## GaBAsSb (space group #25)
OFR2 results
average DOS within approximately ±0.2 eV of the Fermi level: 0.033 states/eV per atom

## CaCoAlSi2 (space group #119)
DFT (PBEsol) results
average DOS within approximately ±0.2 eV of the Fermi level: 0.533 states/eV per atom
G_VRH: 64.24 GPa
polycrystalline Young's modulus (Hill): 160.6 GPa
elastic stiffness constant C11: 167.9 GPa
elastic stiffness constant C12: 64.99 GPa
elastic stiffness constant C13: 71.69 GPa